Simulation summary

KPbInCl6 in P-31c, #163
functional: r²SCAN+rVV10
density-of-states mass of conduction electrons: 2.7 m₀
conduction band effective density of states Nc at 300 K: 1.1e+20 per cm³
E_CB2 − E_CB1: 0.00 eV
hole effective mass: 15 m₀
valence band DOS mass: 18 m₀
Nv at 300 K: 2e+21 per cm³

K2ZrGe2O7 in C2/c, #15
functional: DFT (r2SCAN)
density-of-states mass of conduction electrons: 0.51 m₀
conduction band effective density of states Nc at 300 K: 9.2e+18 per cm³
E_CB2 − E_CB1: 0.35 eV
hole effective mass: 4.9 m₀
valence band DOS mass: 6.1 m₀
Nv at 300 K: 3.8e+20 per cm³

C22H18Ag4N4O8 in P-1
functional: r²SCAN+rVV10
density-of-states mass of conduction electrons: 10 m₀
conduction band effective density of states Nc at 300 K: 8.5e+20 per cm³
E_CB2 − E_CB1: 0.38 eV
hole effective mass: 8.0 m₀
valence band DOS mass: 9.6 m₀
Nv at 300 K: 7.5e+20 per cm³

Li2H2Te in Immm, #71
functional: DFT (r2SCAN)
density-of-states mass of conduction electrons: 0.73 m₀
conduction band effective density of states Nc at 300 K: 1.6e+19 per cm³
E_CB2 − E_CB1: 0.96 eV
hole effective mass: 1.0 m₀
valence band DOS mass: 1.4 m₀
Nv at 300 K: 4.2e+19 per cm³

N-diniobium pentoxide
functional: DFT (r2SCAN)
density-of-states mass of conduction electrons: 0.82 m₀
conduction band effective density of states Nc at 300 K: 1.9e+19 per cm³
E_CB2 − E_CB1: 0.11 eV
hole effective mass: 11 m₀
valence band DOS mass: 9.7 m₀
Nv at 300 K: 7.5e+20 per cm³

Rb3Sr2PaS6 in C2/m, #12
functional: r²SCAN+rVV10
density-of-states mass of conduction electrons: 21 m₀
conduction band effective density of states Nc at 300 K: 2.5e+21 per cm³
E_CB2 − E_CB1: 0.17 eV
hole effective mass: 3.0 m₀
valence band DOS mass: 6.9 m₀
Nv at 300 K: 4.6e+20 per cm³

Ba3Cu2Al2F16 in P21
functional: DFT (r2SCAN)
density-of-states mass of conduction electrons: 17 m₀
conduction band effective density of states Nc at 300 K: 1.8e+21 per cm³
spacing of the two lowest conduction bands in the spin channel of the CBM: 0.00 eV
separation between the spin-up and spin-down conduction band minima: 0.07 eV
valence band DOS mass: 17 m₀
Nv at 300 K: 1.8e+21 per cm³

Dy4O4(BO3)Cl in P21/c, #14
functional: DFT (r2SCAN)
density-of-states mass of conduction electrons: 8.2 m₀
conduction band effective density of states Nc at 300 K: 5.9e+20 per cm³
E_CB2 − E_CB1: 0.00 eV
hole effective mass: 7.6 m₀
valence band DOS mass: 6.7 m₀
Nv at 300 K: 4.3e+20 per cm³